{"compound": "AgF6InRb2", "space_group": "#225", "method": "r2SCAN", "CBM effective mass [m₀]": 0.46}
{"compound": "Li2NbO6Ta", "space_group": "#146", "system": "(0001) biaxial strain, ε = +0.8%", "method": "PBEsol", "remark": "doubtful", "CBM effective mass [m₀]": 1.32}
{"compound": "alpha-LiAlO2", "space_group": "R-3m", "method": "PW91", "CBM effective mass [m₀]": 0.54}
{"compound": "BaF4Sr", "space_group": "#123", "method": "PBE", "CBM effective mass [m₀]": 0.54}
{"compound": "MgS5Zn4", "space_group": "#160", "system": "(0001) biaxial strain, ε = +1.5%", "method": "PBE", "CBM effective mass [m₀]": 0.18}
{"compound": "InS3Se3Y3", "space_group": "#160", "method": "PBE+D3(BJ)", "CBM effective mass [m₀]": 0.61}
{"compound": "Mn2O6TiZr", "space_group": "#146", "method": "PBE", "remark": "not the ground state", "CBM effective mass [m₀]": 2.14}
{"compound": "Mg3O8Zn5", "space_group": "#156", "method": "PBEsol", "CBM effective mass [m₀]": 0.25}